We ran r2SCAN+U on SrMnO3 (Pm-3m, cubic) and found that its constant-volume specific heat capacity at 298 K is 0.523 J/g·K.

When BaAu2GeSe4 (I222, orthorhombic) is calculated with r2SCAN+rVV10, the constant-volume specific heat capacity at 298 K is 0.208 J/g·K.

We ran r²SCAN on Ca(N3)2 (Fddd, orthorhombic) and found that its constant-volume specific heat capacity at 298 K is 0.937 J/g·K.

We ran r²SCAN on BiAl2SbO8 (Cmmm, orthorhombic) and found that its constant-volume specific heat capacity at 298 K is 0.412 J/g·K.

When LiGeNbO5 (Pnma, orthorhombic) is calculated with r²SCAN, the constant-volume specific heat capacity at 298 K is 0.580 J/g·K.

When Ca2PdO4 (Pbam, orthorhombic) is calculated with r²SCAN, the constant-volume specific heat capacity at 298 K is 0.544 J/g·K.

We ran r²SCAN on ordered Mg0.25Zn0.75O (Pmn21, orthorhombic) and found that its constant-volume specific heat capacity at 298 K is 0.547 J/g·K.

When scheelite-type PbMoO4 is calculated with r²SCAN, the constant-volume specific heat capacity at 298 K is 0.319 J/g·K.

When BaSb2O4 (C2/m) is calculated with r2SCAN+rVV10, the constant-volume specific heat capacity at 298 K is 0.325 J/g·K.

When GdNbO4 (C2/c, monoclinic) is calculated with r²SCAN, the constant-volume specific heat capacity at 298 K is 0.365 J/g·K.

When SrMg2BiSb (P3m1, trigonal) is calculated with r2SCAN+rVV10, the constant-volume specific heat capacity at 298 K is 0.255 J/g·K.

We ran r²SCAN on In2F3 (C2/m, monoclinic) and found that its constant-volume specific heat capacity at 298 K is 0.401 J/g·K.